Computed values

hexagonal Ca5Mg (P-6m2) | HSE (remark: doubtful: it includes the strain energy of another functional's geometry) | heat of formation: 0.04 eV per atom
monoclinic Ag4SiGeSe2Te4 (Cm) | HSE | heat of formation: -0.20 eV per atom
trigonal CuZnO2 (P3m1) | r²SCAN | heat of formation: -1.06 eV per atom
LaLuO3 (Pnma) | MACE-MPA-0 (machine-learned potential) | heat of formation: -3.74 eV per atom
orthorhombic Cu2Ta3NbSb6 (Fmm2) | WC (remark: doubtful: it includes the strain energy of another functional's geometry) | heat of formation: -0.05 eV per atom
orthorhombic Sn2CdTeS2 (Cmcm) | PET-OMat-S (machine-learned potential) | heat of formation: -0.34 eV per atom
monoclinic Ba4Mo2S7O (C2/m) | GGA-PBEsol | heat of formation: -1.64 eV per atom
monoclinic Zr4Ti2Ni9 (Cm) | MACE-MPA-0 (machine-learned potential) | heat of formation: -0.30 eV per atom
monoclinic Mo2HfTaC2N2 (C2/m) | PET-MAD-S 1.6 (machine-learned potential) | heat of formation: -0.69 eV per atom
rhombohedral BaSrScBiO6 (R3) | GGA-PBEsol | heat of formation: -2.54 eV per atom
tetragonal SrMgAgSn2 (I-4m2) | r²SCAN+D3(BJ) | heat of formation: -0.48 eV per atom
Ru2TaNbC3 (P-1) | r²SCAN+SOC (remark: doubtful: it includes the strain energy of another functional's geometry) | heat of formation: -0.19 eV per atom